Calculated properties

Compound	Symmetry	System	Method	Temperature of its mean structure's first change of symmetry in dynamics under a potential corrected by DFT [K]
orthorhombic barium strontium titanium oxide Ba2SrTi3O9	Cmm2	-	PET-MAD corrected by r²SCAN, by heating in classical dynamics	188
hexagonal samarium vanadium oxide SmVO4	P6222	temperature: 1200	PET-OMat corrected by r²SCAN, by heating in classical dynamics	788
Sr2InNbO6	P21/c	-	PET-MAD corrected by r²SCAN, by heating in classical dynamics	712
LiAlSi2O6	P21212	temperature: 1200	PET-MAD corrected by r²SCAN, by heating in classical dynamics	188
monoclinic copper scandium molybdenum oxide CuScMo2O8	C2/m	temperature: 1200	PET-MAD corrected by r²SCAN, by heating in classical dynamics	112
orthorhombic LaTaO4	-	temperature: 1200	PET-MAD corrected by r²SCAN, by heating in classical dynamics	450
monoclinic barium aluminum oxide Ba3Al4O9	C2	temperature: 1200	PET-MAD corrected by r²SCAN, by heating in classical dynamics	262